Simulation summary

Within the learned potential PET-MAD (on structures that it relaxed and DFT didn't), KBiF4 [P4/mmm, tetragonal] (ion: F, by: vacancy) is found to have a F vacancy migration barrier from a machine-learned potential of 0.09 eV.